First-principles data

r²SCAN+SOC gives Ti substituting for V in Ca2VIr3 in P63/mmc (1 in 6) a mean density of states in a window of roughly ±0.4 eV centred on EF of 0.732 states/eV per atom. PET-OMat-S (machine-learned potential) gives MnFe2Pd4Ni5 in P4/mmm, no. 123 a bulk modulus B0 of 74 GPa. DFT-LDA gives Au substituting for Ru in RuN2 in Pnnm (1 in 8) a mean density of states in a window of roughly ±0.4 eV centred on EF of 0.403 states/eV per atom. PBEsol+DMFT predicts that a neutral Mn-on-Cu antisite in SrCuMnTe3 in P21/m (24-atom cell) has a largest screened d-shell local moment in the paramagnetic phase of 4.029 Bohr magnetons and a maximum instantaneous local moment of a d shell of 4.117 Bohr magnetons. DFT (PBEsol) predicts that a La_Ga⁰ center (site 3 of 3) in La2Pd3Ga4Sn in P-4m2, no. 115 (30-atom cell, from the pure elements) has an E_f of 1.55 eV. HSE06 hybrid DFT gives an Ir_Sc center (site 1 of 2) in Y3ScO6 in R-3, no. 148 (1 in 4) a calculated max. energy gap near EF of 4.289 eV and a calculated ε(lowest unoccupied) − ε(highest occupied) of 4.289 eV. HSE06 hybrid DFT predicts that the (10-11) surface of Ta2NbIn2Se6 in R32 (15.2 Å film) has a mean density of states in a window of roughly ±0.2 eV centred on EF of 0.186 states/eV per atom. DFT (PBEsol) gives a Pd_i⁰ center in Pd3Zn2O8 in C2/m, no. 12 (26-atom cell, from the pure elements) an E_f of 2.28 eV. r2SCAN meta-GGA predicts that a V_As⁰ center (site 1 of 2) in Y8GeAs4S3 in R-3m, no. 166 (32-atom cell, from the pure elements) has an E_f of 4.15 eV. PBEsol+DMFT predicts that IrPd2AgO6 in R3, no. 146 has a largest screened d-shell local moment in the paramagnetic phase of 0.237 Bohr magnetons, a maximum instantaneous local moment of a d shell of 1.163 Bohr magnetons and a quasiparticle mass renormalisation of 1.103. r²SCAN+D3(BJ) gives the (100) face of WTi2VO8 in Cmmm, no. 65 (9.8 Å film) (remark: not the ground state) a magnetic moment of 0.25 μB per atom. DFT (PBEsol) gives Fe substituting for Ni (10-fold site) in LaZrNi4Ga2 in P-6m2 (6.25% Fe) a mean density of states in a window of roughly ±0.4 eV centred on EF of 0.699 states/eV per atom. r2SCAN meta-GGA gives the (100) face of NaLi2CrO4 in I-42m, no. 121 (5.0 Å film) a γ_surf of 0.67 J/m². DFT (PBEsol) predicts that Sb substituting for Se in Rb2Cd2OSe2 in C2/m (1 in 8) has a ΔE_sub of 2.33 eV. HSE06 hybrid DFT gives the (101) face of ZrTa2Si2 in P4/mbm, no. 127 (9.3 Å film) an E_vac − EF of 3.75 eV. HSE06 hybrid DFT gives an In_Zn center (site 1 of 3) in YbZn11 in I4_1/amd, no. 141 (1 in 22) a ΔE_sub of 0.21 eV. TASK gives a Ca_Ta center in 2H-TaSe2 in P6_3/mmc, no. 194 (1 in 8) a mean density of states in a window of roughly ±0.4 eV centred on EF of 0.475 states/eV per atom. r2SCAN meta-GGA gives Ni12AlAgCu2 in P-1, no. 2 a magnetic moment of 0.42 μB per atom. DFT (PBEsol) gives Ti2MnFePt2Al2 in P-4m2, no. 115 a mean density of states in a window of roughly ±0.4 eV centred on EF of 0.420 states/eV per atom, a spin polarization around the Fermi energy of 26.86 % and a highest spin moment of any atom of 1.238 Bohr magnetons. rev-vdW-DF2 predicts that the (110) face of WIr5Al4 in P4/mmm, no. 123 (8.2 Å film) (remark: doubtful) has a mean density of states in a window of roughly ±0.2 eV centred on EF of 0.567 states/eV per atom. WC predicts that BaSr3Pd in Cmc2_1, no. 36 (remark: doubtful: it includes the strain energy of another functional's geometry) has an enthalpy of formation of -0.27 eV/atom. LAK predicts that Sr2SO5 in C2, no. 5 has a hole eff. mass (directional harmonic avg.) of 1.714 m_e. r2SCAN meta-GGA predicts that a (001)-oriented slab of TaRh (about 11 Å thick ({0001} on the underlying hexagonal axes), with Co for the outermost Rh) (remark: doubtful: this method may have relaxed the cell to another structure than the given one) has an E_vac − EF of 4.33 eV. HSE06 hybrid DFT predicts that MgCd5S2Se4 in R3, no. 146 has a calculated max. energy gap near EF of 2.044 eV and a calculated ε(lowest unoccupied) − ε(highest occupied) of 2.044 eV.